First-principles data

HSE06 hybrid DFT gives interstitial Mo in orthorhombic Sb2Se3 in Pnma a nearest-neighbor Mo-Se distance (charge state +6) of 2.29 Å, a nearest-neighbor Mo-Se distance (charge state +5) of 2.28 Å, a nearest-neighbor Mo-Se distance (charge state +3) of 2.56 Å, a nearest-neighbor Mo-Se distance (charge state -2) of 2.55 Å, a nearest-neighbor Mo-Se distance (charge state -3) of 2.58 Å and a nearest-neighbor Mo-Se distance (charge state -4) of 2.61 Å.